First-principles data

According to HISS, the titanium interstitial (Ti$_\text{i}$) in monoclinic hafnium oxide in P2$_1$/c, #14 (M$_{tot}$ = 1 μ_B at q = +1, M$_{tot}$ = 0 μ_B at q = 0) (remark: the spin is unsure) has a total mass-weighted distortion ΔQ (+1/0) of 2.90 amu^½ Å and a peak atomic displacement for the +1/0 charge-state pair of 0.19 Å.
At the r2SCAN meta-GGA level, substitutional antimony next to the chlorine interstitial (Sb$_\text{Si}$–Cl$_\text{i}$) in silicon-I (M$_{tot}$ = 0 μ_B at q = +2, M$_{tot}$ = 1 μ_B at q = +1) (remark: one charge is never the lowest (negative U); the pair isn't bound at some charges) shows a total mass-weighted distortion ΔQ (+2/+1) of 1.87 amu^½ Å and a peak atomic displacement for the +2/+1 charge-state pair of 0.28 Å.
At the r2SCAN meta-GGA level, the carbon interstitial (C$_\text{i}$) in α-quartz silica in P3$_2$21, #154 (M$_{tot}$ = 1 μ_B at q = -1, M$_{tot}$ = 0 μ_B at q = -2) shows a total mass-weighted distortion ΔQ (-1/-2) of 1.91 amu^½ Å and a peak atomic displacement for the -1/-2 charge-state pair of 0.18 Å.
According to HISS, interstitial Fe in β-Si3N4 in P63/m (net spin 4 μB at charge +2 and 3 μB at charge +1) has a total mass-weighted distortion ΔQ (+2/+1) of 0.79 amu^½ Å and a peak atomic displacement for the +2/+1 charge-state pair of 0.06 Å.